According to r2SCAN, Hg₃Ga₂S₂Cl₄(010) surface [C2/m] has a surface energy of 0.13 J/m².
At the r2SCAN level, Zn2GaSbSe2 [Imm2] shows a density of 5.34 g/cm³, an energy above competing phases of 69 meV/atom and a cohesive energy of 2.81 eV/atom.
At the r2SCAN level, LiTlS [P4/nmm] shows a theoretical band gap of 1.31 eV.
According to r2SCAN, TlAuTe(010) surface [Pbca] (remark: perhaps lowered by a distortion) has a surface energy of 0.15 J/m².
At the r2SCAN level, Ti4NbN4 [P3m1] shows a spread of the superconducting gap over the Fermi surface in r2SCAN, with any correction for spin-orbit coupling of 41 %, a London penetration depth without defects in r2SCAN, with any correction for spin-orbit coupling of 55 nm, a coherence length without defects in r2SCAN, with any correction for spin-orbit coupling of 43 nm, a product of λ and the phonons' mean square energy in r2SCAN, with any correction for spin-orbit coupling of 1107 meV² and a logarithmic mean energy of the phonons that couple of 32.1 meV.
At the r²SCAN+rVV10 level, zinc-blende CdTe [F-43m] shows a density of 5.75 g/cm³, an energy above competing phases of -287 meV/atom and a cohesive energy of 2.43 eV/atom. Experimentally, it has a density of 5.86 g/cm³ (cubic) and a cohesive energy of 2.08 eV per atom (β, 298 K).
At the r²SCAN+rVV10 level, Ba₆O₅ [P4/mmm] shows a net moment of 0.00 μB per atom.
According to Meep, on r²SCAN with the gap of HSE06, Sn₃WO₆ [P2₁/m] has a wire grid's extinction ratio at 193 nm of 40.9 dB and a wire grid's transmittance at 193 nm of 27 %.
According to r²SCAN+rVV10, AgGeSbO₅ [Pna2₁] has a density of 5.73 g/cm³, an energy above competing phases of 58 meV/atom and a cohesive energy of 4.44 eV/atom.
According to strained cells' stresses (r²SCAN), AgCu2AsS4 [I-42m] has a longitudinal modulus, as AMSET was given it of 107 GPa.
At the r²SCANh level, bismuth pyrotitanate [Cc] shows an energy of formation of -2.42 eV per atom.
At the r2SCAN level, NaPb₂IO₆ [Pa-3] shows a volume of 14.5 Å³ per atom.